DFT results

Compound & Symmetry & System & Method & Remark & Result \\
\hline
Ti$_8$Ta & I4/mmm & (110) slab, 12.2-Å-thick slab & DFT-r2SCAN & - & work function Φ 4.14 eV \\
Mg$_4$RhAg & P4/mmm & substitutional Zn on the Ag site (Zn$_{\mathrm{Ag}}$), on 1 of 4 sublattice sites & DFT-PBEsol & doubtful & substitution energy 0.43 eV \\
Zr$_2$Ti$_3$Si$_4$ & P2$_1$/c & (010) slab, 10.2-Å-thick slab & DFT-r2SCAN & - & average nearest-neighbor distance 2.546 Å; film thickness measured between the outermost atomic centers 9.069 Å; shortest interatomic distance 2.402 Å \\
Mg$_2$IrAl$_3$ & R$\bar{3}$m & neutral interstitial H (H$_{\mathrm{i}}$), 24-atom host supercell, chemical potentials taken from the elemental phases & r²SCAN+SOC & doubtful: it includes the strain energy of another functional's geometry & formation energy 0.45 eV \\